Computed values

With GGA-PBEsol, we obtain for a 2D sheet of hafnium disulfide a computed band gap of 1.11 eV.